Formula	Symmetry	System	Method	Remark	Result
PtSr2Zn	P2_1/m	(010)-oriented surface, 6.6 Å thick film	GGA-PBEsol	-	D(E) averaged from about 0.2 eV below to about 0.2 eV above EF 0.505 states/eV per atom
H2O5SZn	C2/c	neutral vacancy on the Zn sublattice (V_Zn), supercell of 36 atoms	optB88-vdW	-	total magnetization of the cell 2 Bohr magnetons; largest on-site spin moment 0.291 Bohr magnetons
6H-BaFeO3	P6_3/mmc	Ru substituting for Fe (Ru_Fe) (site 2 of 2), sublattice concentration 1/6	GGA-PBEsol	doubtful	D(E) averaged from about 0.4 eV below to about 0.4 eV above EF 0.321 states/eV per atom; spin polarization P close to the Fermi level -40.63 %; total magnetization of the cell 14.14 Bohr magnetons; largest on-site spin moment 3.455 Bohr magnetons
AlIn5N6	P3m1	neutral vacancy on the In sublattice (V_In) (site 4 of 5), 36 atoms per supercell, pure elements as reference	GGA-PBEsol	-	formation energy 6.49 eV
Ti5Si	Cmmm	-	MS-PBEl	-	D(E) averaged from about 0.4 eV below to about 0.4 eV above EF 1.203 states/eV per atom
L12 YPd3	Pm-3m	(111) surface, 4.7 Å film	r²SCAN	doubtful	electron work function 3.93 eV
Se2Te	-	sheet	GGA-PBEsol	-	ionization energy 5.30 eV
BaBiP2Pd4	P4/mmm	Sb substituting for Bi (Sb_Bi), sublattice concentration 1/4	GGA-PBEsol	-	energy of substitution -0.44 eV
Y2Co3RhB4C2	C222	-	RPA@r²SCAN	-	E_f -0.47 eV atom⁻¹
La6P5S	C2/m	neutral vacancy on the La sublattice (V_La) (site 2 of 2), 36 atoms per supercell, pure elements as reference	r²SCAN+SOC	doubtful: it includes the strain energy of another functional's geometry	formation energy 5.64 eV
fcc Cu	-	substitutional vanadium dopant, dopant: V, 12.5%	r²SCAN+rVV10	-	D(E) averaged from about 0.4 eV below to about 0.4 eV above EF 0.476 states/eV per atom; spin polarization P close to the Fermi level 22.35 %; total magnetization of the cell 3.03 Bohr magnetons; largest on-site spin moment 2.257 Bohr magnetons
Cd3SSe2	P3m1	P substituting for Se (P_Se) (site 2 of 4), dopant: P, 25%	r²SCAN	-	cell parameter a 4.225 Å; unit cell dimension c 21.04 Å; average bond length at the dopant site (4 nearest neighbors) 2.563 Å; volume change per atom -2.197 %
BaSiTe3	P-1	(100)-oriented surface, 16.9 Å thick film	PBEsol+D3(BJ)	doubtful: it includes the strain energy of another functional's geometry	surface formation energy 0.33 J m⁻²
BaIn2Ir4Sn4	I-42m	Pb substituting for Sn (Pb_Sn), sublattice concentration 1/12	r²SCAN	-	energy of substitution 0.69 eV
L21 AlNbRu2	-	Cr substituting for Al (Cr_Al), sublattice concentration 1/8	HSE12	-	D(E) averaged from about 0.4 eV below to about 0.4 eV above EF 0.127 states/eV per atom; spin polarization P close to the Fermi level 86.71 %; total magnetization of the cell 2.992 Bohr magnetons; largest on-site spin moment 3.301 Bohr magnetons
AlCoLiTa	F-43m	neutral Ta-on-Li antisite defect (Ta_Li), 32 atoms per supercell, pure elements as reference	GGA-PBEsol	doubtful	formation energy 2.50 eV
CdTe5Zn4	Cm	(010)-oriented surface, 6.5 Å thick film	sX-LDA	-	CBM depth below vacuum 3.84 eV
PtSSe	Pm	-	HSE06+D3	-	cell parameter a 5.223 Å; lattice parameter b 3.617 Å; unit cell dimension c 12.54 Å; crystal density 8.582 g/cm³; average nearest-neighbor distance ⟨dNN⟩ 2.411 Å; conventional unit cell angle β 90.15 deg
FePt2	P6_3/mmc	(11-20)-oriented surface, 8.6 Å thick film	SevenNet-l3i5 (machine-learned potential)	-	surface formation energy 1.35 J m⁻²
V3Ir	Fm-3m	(110) surface, 8.4 Å film	HSE	-	electron work function 4.83 eV
B3Os2	P6_3/mmc	(10-10)-oriented surface, 7.6 Å thick film	r²SCAN	-	average nearest-neighbor distance ⟨dNN⟩ 2.013 Å; vertical distance between the film's topmost and bottommost nuclei 5.771 Å; minimum atomic pair distance r_min 1.772 Å
INTh	-	Br substituting for I (Br_I) in a sheet, dopant: Br, 25%	r²SCAN+rVV10	-	theoretical maximum bandgap in the neighbourhood of the Fermi energy 3.189 eV; theoretical HOMO-LUMO energy gap ΔEHL 3.189 eV
Ba4NiO6	R-3c	neutral Ni interstitial, 44-atom cell	LDA+U	-	total magnetization of the cell 4 Bohr magnetons; largest on-site spin moment 1.501 Bohr magnetons
C6Hf4NbTi	P3m1	neutral C interstitial (C_i), supercell of 48 atoms	GGA-PBEsol	-	D(E) averaged from about 0.4 eV below to about 0.4 eV above EF 0.218 states/eV per atom